DFT results

- hydroxylated anatase TiO2(001), with 4.7 terminal OH per nm², Ti atom (in C4H12N2Ti; bonded to 2 N, and to 3 O of the surface) of the adsorbed product of the step O-H* + O-Ti(NMe2)3* → (O)2Ti(NMe2)2* + HNMe2 (earlier: Ti(NMe2)4 binds at O-H and loses NMe2 as HNMe2), coverage 0.78 per nm²: r2SCAN on r2SCAN+rVV10 geometries (remark: the real surface's full reconstruction is left out; the product may have lower forms) Bader charge on Ti in the ground state 2.16 e, q_Bader(Ti) with the core hole (hole charge included) 1.91 e, change in adsorbate Bader electron population from the ground state to the core-hole state (overestimates electron transfer) 0.61
- bare C54-TiSi2(001), surface Ti atom (bonded to 8 Si, and to Cl of the adsorbate; 0.1 Å above the adsorbate-free surface's top heavy atom) beside reacted SiMe3Cl (split into C3H9Si (on Si and Ti) and Cl (on Ti)), coverage 0.64 per nm²: r2SCAN on r2SCAN+rVV10 geometries (remark: the thin slab distorts; the surface is metastable, as it has a lower form; other products may be lower) Bader charge on Ti in the ground state 1.39 e, q_Bader(Ti) with the core hole (hole charge included) 0.98 e
- bare TiN(100), surface Ti atom (bonded to 5 N, and to O of the adsorbate; level with the adsorbate-free surface's top heavy atom; one of 2 alike) beside reacted tBuCOOH (split into C5H9O2 (on Ti) and H (on Ti)), coverage 0.86 per nm²: r2SCAN on r2SCAN+rVV10 geometries (remark: other products may be lower) Bader charge on Ti in the ground state 1.95 e, q_Bader(Ti) with the core hole (hole charge included) 1.57 e